## MnFe3Pt in I4mm
vdW-DF-C09 results
net magnetization: 2.11 Bohr magnetons per atom

## CsCl-type CoSi in Pm-3m, +1% uniaxial strain along [111], other dimensions held
OFR2 results
net magnetization: 0.36 Bohr magnetons per atom

## lutetium cobalt arsenide (LuCo2As2) in I4/mmm, tetragonal
WC results
net magnetization: 0.27 Bohr magnetons per atom

## Co3Pt in I4/mmm, -4.5% uniaxial strain along [001], other dimensions held
AM05 results
net magnetization: 1.38 Bohr magnetons per atom

## Co2Ag3Cu3 intermetallic in Amm2, orthorhombic
DFT-r2SCAN results
net magnetization: 0.43 Bohr magnetons per atom

## Ba6Re2N6O in R-3, +1.6% biaxial strain in the (0001) plane
DFT-r2SCAN results
net magnetization: 0.05 Bohr magnetons per atom

## LaY2Co4Pb2 intermetallic in C2/m, monoclinic, constrained to the LaY2Co4Ga2 lattice
DFT-r2SCAN results
net magnetization: 0.41 Bohr magnetons per atom

## Ti2Mn2Pt2AlGe in P-4m2, tetragonal
DFT-PBEsol results
net magnetization: 0.09 Bohr magnetons per atom

## Co2NiIn in P4/mmm
DFT-r2SCAN results
net magnetization: 0.86 Bohr magnetons per atom

## iron cobalt platinum nitride (FeCo2PtN) in P4/mmm, tetragonal, under biaxial strain of -1% in the (001) plane
DFT (LDA) results
net magnetization: 1.10 Bohr magnetons per atom

## barium manganese molybdenum oxide (Ba2MnMoO6) in Fm-3m, cubic
DFT-HSE06 results
net magnetization: 0.50 Bohr magnetons per atom

## erbium palladium arsenide (ErPdAs) in F-43m, cubic, constrained to the ErPdSb lattice
DFT-r2SCAN results
net magnetization: 0.97 Bohr magnetons per atom